Simulation summary

r²SCAN+U gives CeH2CP2O6 (C2/m) (at 600 K) a heat capacity weighted anharmonic linewidth percent of frequency of 3.3.

r2SCAN gives Be(OH)2 (P212121) (at 300 K) a heat capacity weighted anharmonic linewidth percent of frequency of 1.4.

r2SCAN predicts that tetragonal Na3PO4 (300 K) has a heat capacity weighted anharmonic linewidth percent of frequency of 5.3.

r2SCAN predicts that K3Ho(PO4)2 (P21/m) (at 600 K) has a heat capacity weighted anharmonic linewidth percent of frequency of 5.4.

r²SCAN+U gives CsV(SO4)2 (P-3) (600 K) a heat capacity weighted anharmonic linewidth percent of frequency of 4.9.

r2SCAN gives Ca2SiF8 (C2/m) (at 300 K) a heat capacity weighted anharmonic linewidth percent of frequency of 2.6.

r2SCAN predicts that AgHfO(PO4) (C2/c) (300 K) has a heat capacity weighted anharmonic linewidth percent of frequency of 4.9.

r2SCAN gives Li4RuH6 (R-3c) (300 K) a heat capacity weighted anharmonic linewidth percent of frequency of 4.4.

r2SCAN predicts that NASICON-type KHf2(PO4)3 (300 K) has a heat capacity weighted anharmonic linewidth percent of frequency of 4.1.

r2SCAN predicts that BaPtH4 (Immm) (300 K) has a heat capacity weighted anharmonic linewidth percent of frequency of 3.0.